Simulation summary

- In₂Ga₃SbAs₄ (R3m, no. 160): r²SCAN lowest optical phonon at the zone centre (negative if imaginary) 30.90 cm⁻¹
- ordered Si₀.₂₅Ge₀.₇₅O₂ (P4̄, no. 81), -1.2% (001) biaxial strain: MACE-MPA-0 (machine-learned potential) lowest optical phonon at the zone centre (negative if imaginary) 41.78 cm⁻¹
- ordered Mg₀.₂Hg₀.₈Se (I4̄, no. 82): r²SCAN lowest optical phonon at the zone centre (negative if imaginary) 20.55 cm⁻¹
- InAl₃N₃As (R3m, no. 160): MACE-MPA-0 (machine-learned potential) lowest optical phonon at the zone centre (negative if imaginary) 68.06 cm⁻¹
- Mo3RhPt2 (P4/mmm): PET-OMat-S (machine-learned potential) lowest optical phonon at the zone centre (negative if imaginary) 79.47 cm⁻¹
- PtGe₄S₂Se₃ (R3m, no. 160): r²SCAN lowest optical phonon at the zone centre (negative if imaginary) -80.44 cm⁻¹
- NaAlPb₂O₆ (R3, no. 146): MACE-MPA-0 (machine-learned potential) lowest optical phonon at the zone centre (negative if imaginary) 108.7 cm⁻¹
- Sn₂InN (R3m, no. 160): PBEsol lowest optical phonon at the zone centre (negative if imaginary) -46.29 cm⁻¹